Simulation summary

* HfO2 in Pca21, C on O's site next to a vacancy of O, charge -1, spin 1/2, on the O site with 3 Hf at a mean 2.10 Å and the O site with 4 Hf at a mean 2.18 Å, about C1 symmetry, nucleus: O with 3 Hf at 2.06 to 2.16 Å, 2.09 Å from the atom with the most spin: DD-PBE0 on HSE06 geometries (remark: this charge is never the stable one; the electron may be partly the host's own) isotropic hyperfine parameter a for ¹⁷O -10.0 MHz, ¹⁷O anisotropic HFCC A_aniso (A∥ = A_iso + 2A_aniso) -2.79 MHz, quadrupolar coupling constant χ of oxygen-17 1.28 MHz, spin density integrated over the atom's Voronoi cell 0.043 electrons
* quartz (SiO2) in P3_221, Zn_Si center, charge -1, spin 1/2, about C2 symmetry, nucleus: O with 2 Si at 1.61 to 1.63 Å, 2.56 Å from the atom with the most spin, mean of 2 alike: DD-PBE0 on HSE06 geometries isotropic hyperfine parameter a for ¹⁷O 0.15 MHz, ¹⁷O anisotropic HFCC A_aniso (A∥ = A_iso + 2A_aniso) -1.30 MHz, quadrupolar coupling constant χ of oxygen-17 -5.10 MHz, spin density integrated over the atom's Voronoi cell 0.006 electrons
* sapphire (Al2O3), C_Al center, charge +3, spin 1, about C1 symmetry, nucleus: O with 4 Al at 1.87 to 2.06 Å, 2.44 Å from the atom with the most spin: PBEsol on HSE06 geometries isotropic hyperfine parameter a for ¹⁷O -7.10 MHz, ¹⁷O anisotropic HFCC A_aniso (A∥ = A_iso + 2A_aniso) -15.7 MHz, spin density integrated over the atom's Voronoi cell 0.195 electrons